According to transition-state theory on rev-vdW-DF2 with r2SCAN+rVV10's prefactor, a single Ge adatom on bare AlN(10-10) (remark: the same calculation in r2SCAN+rVV10 missed its lab check on barriers; assumes that the spin changes freely along the path) has a hopping rate per path in the second easiest direction at 25 °C of 3.3e-14 s⁻¹, a hopping rate per path in the second easiest direction at 100 °C of 6.9e-09 s⁻¹, a hopping rate per path in the second easiest direction at 250 °C of 0.0081 s⁻¹ and a hopping rate per path in the second easiest direction at 400 °C of 19 s⁻¹.
At the transition-state theory on HSE06//r2SCAN+rVV10 level, a single Ge adatom on Ge(100)-(2×1), with one H on each dimer atom (remark: the same calculation in r2SCAN+rVV10 missed its lab check on barriers; the prefactor is assumed, and may be tenfold off) shows a hopping rate per path in the second easiest direction at 25 °C of 8.2e-13 s⁻¹, a hopping rate per path in the second easiest direction at 100 °C of 1e-07 s⁻¹, a hopping rate per path in the second easiest direction at 250 °C of 0.072 s⁻¹ and a hopping rate per path in the second easiest direction at 400 °C of 130 s⁻¹.
At the transition-state theory on PBEsol with r2SCAN+rVV10's prefactor level, a single Co adatom on bare rutile TiO2(110) (remark: the same calculation in r2SCAN+rVV10 missed its lab check on barriers; the adatom is metastable, as it's lower once it enters or rearranges the surface; depends on the slab's thickness) shows a hopping rate per path in the second easiest direction at 25 °C of 9.9e-06 s⁻¹, a hopping rate per path in the second easiest direction at 100 °C of 0.040 s⁻¹, a hopping rate per path in the second easiest direction at 250 °C of 510 s⁻¹ and a hopping rate per path in the second easiest direction at 400 °C of 97000 s⁻¹.
According to transition-state theory on r2SCAN+rVV10 with PBEsol's prefactor, an isolated Mg adatom on Rh(110) (remark: this method missed its lab check on barriers; the slab's magnetism may be an artefact) has a hopping rate per path in the second easiest direction at 25 °C of 2.6e-07 s⁻¹, a hopping rate per path in the second easiest direction at 100 °C of 0.0019 s⁻¹, a hopping rate per path in the second easiest direction at 250 °C of 49 s⁻¹ and a hopping rate per path in the second easiest direction at 400 °C of 14000 s⁻¹.
At the transition-state theory on rev-vdW-DF2 with r2SCAN+rVV10's prefactor level, an isolated Pd adatom on H-terminated Si(100)-(2×1) (one H per dimer atom) (remark: the same calculation in r2SCAN+rVV10 missed its lab check on barriers; the adatom is metastable, as it's lower once it enters or rearranges the surface) shows a hopping rate per path in the second easiest direction at 25 °C of 4200 s⁻¹, a hopping rate per path in the second easiest direction at 100 °C of 250000 s⁻¹, a hopping rate per path in the second easiest direction at 250 °C of 2.6e+07 s⁻¹ and a hopping rate per path in the second easiest direction at 400 °C of 3.5e+08 s⁻¹.